Computed values

[DFT-r2SCAN] HgNa2GeO4 in I-4: theoretical direct band gap = 2.01 eV
[DFT-HSE06] ZnNa2GeO4 in Pc: theoretical direct band gap = 4.62 eV, density = 3.84 g/cm3, decomposition energy ΔEd (compound minus competing phases) = -25 meV per atom
[DFT-HSE06] Li2CdGeTe4 in I-42m: theoretical direct band gap = 1.61 eV, theoretical Eg^SOC = 1.27 eV, density = 4.74 g/cm3, decomposition energy ΔEd (compound minus competing phases) = 5 meV per atom
[DFT-HSE06] PtNdI in P-3m1 (remark: 4f levels left out): theoretical direct band gap = 1.43 eV
[DFT-HSE06] In2MgF8 in C2/m: theoretical direct band gap = 6.43 eV
[DFT-HSE06] black orthorhombic cesium lead iodide: theoretical direct band gap = 2.31 eV
[DFT-HSE06] double perovskite TaAlCa2O6: theoretical direct band gap = 5.97 eV
[DFT-HSE06] elpasolite ScNaK2F6 in Fm-3m: theoretical direct band gap = 9.20 eV
[r2SCANh] Pt3HgO6 in Cmmm: theoretical direct band gap = 1.00 eV, density = 12.43 g/cm3, decomposition energy ΔEd (compound minus competing phases) = -56 meV per atom; vs experimental value: Pt3HgO6 (phase not stated): density = 12.33 g/cm³ (pycnometry)
[DFT-HSE06] Ca2HgCdS4 in I-42m: theoretical direct band gap = 2.70 eV, theoretical Eg^SOC = 2.56 eV
[DFT-HSE06] Ta2Cr2O11 in R-3m: theoretical direct band gap = 3.15 eV, theoretical Eg^SOC = 3.08 eV
[DFT-HSE06] strontium boroarsenate in P3_1: theoretical direct band gap = 5.83 eV, theoretical Eg^SOC = 5.81 eV, density = 4.19 g/cm3, decomposition energy ΔEd (compound minus competing phases) = -22 meV per atom
[DFT-HSE06] Be2PN3 in Cmc21: theoretical direct band gap = 6.48 eV
[DFT-HSE06] Cu2GeTe2Se in Cmc2_1: theoretical direct band gap = 0.55 eV
[DFT-HSE06] ZrTe4 in P2_1/m: theoretical direct band gap = 0.70 eV
[r2SCANh] Ga2AgNaO4 in I-4: theoretical direct band gap = 2.58 eV, density = 5.26 g/cm3, decomposition energy ΔEd (compound minus competing phases) = 42 meV per atom
[DFT-HSE06] Cu2MgSiTe4 in I-42m: theoretical direct band gap = 1.67 eV, theoretical Eg^SOC = 1.43 eV, density = 5.11 g/cm3, decomposition energy ΔEd (compound minus competing phases) = -2 meV per atom
[DFT-HSE06] In2Zn5Te8 in C2: theoretical direct band gap = 1.72 eV, theoretical Eg^SOC = 1.45 eV, density = 5.53 g/cm3, decomposition energy ΔEd (compound minus competing phases) = 15 meV per atom
[r2SCAN+rVV10] chalcopyrite InGaP2 in I-42d: theoretical direct band gap = 1.64 eV; vs experimental value: Ga0.5In0.5P (alloy, F-43m): band gap = 1.85 eV (direct)
[DFT-HSE06] RuNiF6 in R-3: theoretical direct band gap = 2.46 eV
[DFT-HSE06] CaTeO4 in Pbcn: theoretical direct band gap = 4.41 eV
[DFT-r2SCAN] sodium tellurite in P2_1/c: theoretical direct band gap = 3.74 eV
[DFT-HSE06] CuLaCa2F8 in I4/mmm: theoretical direct band gap = 4.02 eV
[DFT-HSE06] GaZnAsS in R3m: theoretical direct band gap = 1.98 eV, theoretical Eg^SOC = 1.87 eV